KF·2H2O (space group Pmc21), H monovacancy, at (0.5, 0.27, 0.71) on the 2b Wyckoff position; r2SCAN+rVV10 with HSE06 band edges; (0/−1) CTL above the VBM: 3.38 eV; (0/−1) CTL below the CBM: 3.89 eV
rutile O2Sn, N-for-O substitution next to a N-for-O substitution; HSE06; (−1/−2) CTL above the VBM: 2.80 eV; (−1/−2) CTL below the CBM: 0.04 eV
TmAcWO6 (thulium actinium tungsten oxide) (space group P312), Tm antisite on the Ac site; r2SCAN with HSE06 band edges (remark: 4f levels left out); (+1/0) CTL above the VBM: 1.10 eV; (+1/0) CTL below the CBM: 3.58 eV
GeS2 (space group I-42d), Co-for-Ge substitution; r2SCAN with HSE06 band edges; (+1/0) CTL above the VBM: 0.54 eV; (+1/0) CTL below the CBM: 3.17 eV; (0/−1) CTL above the VBM: 1.34 eV; (0/−1) CTL below the CBM: 2.36 eV; (−1/−2) CTL above the VBM: 2.42 eV; (−1/−2) CTL below the CBM: 1.28 eV
tetragonal perovskite HfO3Sr, Nb-for-Hf substitution; DD-RSH-CAM (remark: The perfect crystal gains by a distortion that a defect or a carrier set off in another calculation, so it is probably unstable at 0 K, and these numbers are for the undistorted form); (+1/0) CTL above the VBM: 4.76 eV; (+1/0) CTL below the CBM: 2.29 eV; (0/−1) CTL above the VBM: 5.42 eV; (0/−1) CTL below the CBM: 1.64 eV; (−1/−2) CTL above the VBM: 6.17 eV; (−1/−2) CTL below the CBM: 0.88 eV
C3H4BN2Cl3 (space group P-1), H monovacancy, site multiplicity 2, Wyckoff letter i, coordinates 0.45, 0.73, 0.86; DD-RSH-CAM (remark: further charges may be stable); (+1/0) CTL above the VBM: 3.08 eV; (+1/0) CTL below the CBM: 4.55 eV; (0/−1) CTL above the VBM: 3.63 eV; (0/−1) CTL below the CBM: 4.00 eV
krieselite (Al2F2GeO4), Ga-for-Ge substitution; HSE06 (remark: further charges may be stable); (0/−1) CTL above the VBM: 1.32 eV; (0/−1) CTL below the CBM: 5.14 eV
4H-S2Sn, Sn monovacancy; r2SCAN+rVV10 with HSE06 band edges; (+4/+2) CTL above the VBM: 0.62 eV; (+4/+2) CTL below the CBM: 1.53 eV; (+2/+1) CTL above the VBM: 0.94 eV; (+2/+1) CTL below the CBM: 1.21 eV; (+1/0) CTL above the VBM: 0.98 eV; (+1/0) CTL below the CBM: 1.17 eV